According to PBEsol+D3, a (110)-oriented 3C-SiC surface (12.3 Å film with H-terminated surfaces) has an IP of 5.06 eV.